Computed values

compound & space group & system & theory & remark & result \\
\hline
Al(CH3CH(CH2)CH3)Cl2 adsorbed on Al-terminated Al3Ti(110) & - & - & detailed balance with unit sticking on RPBE//rev-vdW-DF2 & the same calculation in rev-vdW-DF2 missed its lab check on binding energies & log10 of the desorption rate constant in s⁻¹ (200 °C) 10.4; log10 of the desorption rate constant in s⁻¹ (300 °C) 11.7; log10 of the desorption rate constant in s⁻¹ (400 °C) 12.6 \\
gaseous tBuNH2 & - & name: tert-butylamine & PBE0-D3(BJ)//ωB97X-D3(BJ) & - & vertical ionization energy 9.10 eV; adiabatic ionization energy 8.35 eV \\
(110) face of bare molybdenum & - & ordered monolayer of the amine C18H39N (R-NH2 → RNH2*, R = octadecyl), surface density 4.09 molecules per nm², 2 in each cell & optB88-vdW on rev-vdW-DF2 geometries & not checked against measurements & reaction energy per molecule (from the uncoated surface and the gas, negative if favourable) -3.15 eV \\
low-density a-InGaZnO₄ (ρ = 5.53 g/cm³) & - & Ga atom (bonded to 5 O; 3.74 Å from the defect) at an O vacancy (charge 0; the missing O was bonded to 2 In and 1 Ga; nearest metals Ga at 1.2 Å, In at 1.8 Å, In at 2.6 Å, Ga at 3.3 Å and Zn at 3.6 Å) & r2SCAN & not checked against measurements; a learned potential made the glass; with the core hole its sign may differ & initial-state Ga 1s binding-energy shift (relative to its element's mean in the defect-free film) -0.72 eV; initial-state Ga 1s binding-energy shift (relative to the same atom without the defect) -0.15 eV \\
a-Si₃N₄ with an areal density of 4.3 per nm² for NH₂ and 4.3 per nm² for NH & - & reaction N-H* + Hf(MeCp)2Me2 → N-Hf(MeCp)2Me* + CH4 (Hf(MeCp)2Me2 = dimethylbis(methylcyclopentadienyl)hafnium) at a full inhibitor layer of acetic acid (bound by AcOH + NH2* → C2H3O2* + NH3; 4.3 per nm²), slab cell with a surface area of 1.16 nm² & optB88-vdW//r²SCAN+rVV10 & not checked against measurements; a spectator ligand has slipped on or left its metal; its edge-sharing tetrahedra may be unusually reactive; one patch of a glass that a learned potential made; the slab has a lower form & reaction energy (from the separated reactants to the adsorbed products) 0.03 eV; reaction energy (from the separated reactants to the separated products) -0.19 eV \\
a single Ir adatom on Ir(111) with Cu in a quarter of its top layer & - & - & RPBE & not checked against measurements; the added element's arrangement is assumed & hopping diffusion barrier in the easiest direction 0.987 eV; barrier for exchange with a surface atom 1.182 eV \\
a-Al₂O₃ with chemisorbed Ru(EtCp) (OH: 7.2 nm⁻², bound through O, formed from Ru(EtCp)2 + O-H* with EtCpH released) & - & H2 adsorbed, slab cell with a surface area of 1.11 nm² & ωB97M-V//r²SCAN+rVV10 & not checked against measurements; one patch of a glass that a learned potential made; the adsorbed molecule has a nearly broken bond; the slab has a lower form & molecular adsorption energy (negative if bound) -0.21 eV \\
formation of SiBr₂* and an adsorbed chlorine atom from SiBr₂Cl* on silicon-terminated C49-type TiSi₂(021) (Miller indices for a < c < b) & - & - & harmonic transition-state theory on rev-vdW-DF2 & this method missed its lab check on barriers; the saddle has no imaginary mode on a rigid slab; the barrier may be too low, as DFT didn't follow the whole path & log10 of the forward rate constant in s⁻¹ (200 °C) 9.1; log10 of the forward rate constant in s⁻¹ (300 °C) 9.7; log10 of the forward rate constant in s⁻¹ (400 °C) 10.1; log10 of the backward rate constant in s⁻¹ (300 °C, per site at unit coverages) 4.1 \\
HfSiO4 & I41/amd & P on Si's site, net spin 1 μB at charge -2 and 0 μB at charge -3 & r2SCAN & one charge is never the lowest (negative U); it has rearranged away from the named sites; one vibration describes it poorly; such values missed their lab check & Huang Rhys factor (charge -2, from the geometry of charge -3) 44; effective phonon energy (charge -2, along the -2/-3 configuration coordinate) 43 meV; Huang Rhys factor (charge -3, from the geometry of charge -2) 48; effective phonon energy (charge -3, along the -2/-3 configuration coordinate) 33 meV; emission width at 0 K (hole capture at charge -3) 0.46 eV \\
Ca-doped polar orthorhombic ZrO₂ (Pca2₁) with Ca on 3.12% of cation sites and charge-compensating vacancies on 1.56% of O sites & - & (001) thin film, in-plane biaxial strain +3%, one Zr₃₁CaO₆₃ quasirandom supercell, homogeneous ferroelectric switching along the polar/spacer layer-exchange path & r²SCAN+rVV10 & - & volume per cation site (at the transition state) 35.65 Å³; computed band gap (at the transition state) 3.9 eV \\
Co(CH2CHCH)(CO)3 adsorbed on Co/Si-terminated CoSi(100) precovered with 14.1 Si per nm² & - & 1.56 nm² cell & RPBE//rev-vdW-DF2 & the same calculation in rev-vdW-DF2 missed its lab check on clean surfaces; the surface itself rearranges; an adsorbed state may be short-lived & formation energy (against Co(s), CH4(g), H2O(g) and H2(g)) 10.53 eV; change in adsorption energy from the clean surface (positive if weaker) 1.15 eV \\
gas-phase reaction Al(iPr-amd)I2 → Al(CH3)I2 + CH3CH(CH3)NCNCH(CH3)CH3 & - & iPr-amd: N,N'-diisopropylacetamidinate & r²SCAN+rVV10//PBE0-D3(BJ) & the same calculation in ωB97M-V missed its lab check on main-group barriers; the saddle lies below the separated products; a bond opens before this saddle, over an unknown barrier & activation enthalpy at 298 K (one step) 236.5 kJ/mol \\